DFT results

compound  symmetry  case  functional  density of states within about 0.2 eV of the Fermi level [states/eV per atom]
NiSeS(001) surface  #198  d_slab = 14.2 Å  HSE06  0.276